formula, symmetry, theory, ε∞ (r2SCAN)
defect chalcopyrite CdIn2Te4, "I-4, no. 82", r2SCAN, 8.45